Computed values

monoclinic CoFeIr₂Zr₂ (C2/m, no. 12)
functional: DFT (r2SCAN)
magnetic moment: 0.7 Bohr magnetons per atom

tetragonal MgMnNNi₂ (P4/mmm, no. 123)
functional: PBEsol+SOC
magnetic moment: 0.5 Bohr magnetons per atom

rhombohedral AgF₂Ni(11-20) surface (R-3m, no. 166), 8.7 Å film
functional: HISS
magnetic moment: 0.5 Bohr magnetons per atom

Ir3Co (I4/mmm), (100) surface, 3.7 Å film
functional: hybrid DFT (HSE06)
magnetic moment: 1.2 Bohr magnetons per atom

Rh3Co7 (Amm2), (110) surface, 7.8 Å film
functional: DFT (r2SCAN)
magnetic moment: 1.6 Bohr magnetons per atom

Fe3Ga, (10-10) film, about 13 Å thick
functional: HSEsol
magnetic moment: 2.0 Bohr magnetons per atom

orthorhombic Co₂InY(001) surface (Pmma, no. 51), 21.2 Å film
functional: HISS
magnetic moment: 0.8 Bohr magnetons per atom

BaGd2PdO5 (P4/mbm), (101) surface, 6.5 Å film
functional: DFT-PBEsol
magnetic moment: 1.6 Bohr magnetons per atom

tetragonal plutonium oxybromide (PuOBr) (P4/nmm, no. 129), (100) surface plane, 10.1 Å film
functional: hybrid DFT (HSE06)
magnetic moment: 1.7 Bohr magnetons per atom

monoclinic Fe₂Nb₂O₇(010) surface (C2/m, no. 12), 4.0 Å film
functional: DFT-PBEsol
magnetic moment: 0.7 Bohr magnetons per atom

hexagonal erbium (Er) (P6₃/mmc, no. 194), (10-10) surface plane, 6.1 Å film
functional: DFT (r2SCAN)
remark: doubtful
magnetic moment: 3.3 Bohr magnetons per atom

orthorhombic B₈MoU₂W (Amm2, no. 38)
functional: PBEsol+SOC
remark: doubtful
magnetic moment: 0.1 Bohr magnetons per atom

trigonal CrF₆MgRb(11-20) surface (P312, no. 149), 7.8 Å film
functional: r2SCAN+rVV10
magnetic moment: 0.3 Bohr magnetons per atom

MnZnF4 (P21/c)
functional: LDA+U
remark: not the ground state
magnetic moment: 0.8 Bohr magnetons per atom

orthorhombic Co₂CuPt₂(110) surface (Imm2, no. 44), 8.5 Å film
functional: DFT-PBEsol
magnetic moment: 0.9 Bohr magnetons per atom

monoclinic NTaV₂(001) surface (C2/m, no. 12), 11.2 Å film
functional: hybrid DFT (HSE06)
remark: doubtful
magnetic moment: 0.2 Bohr magnetons per atom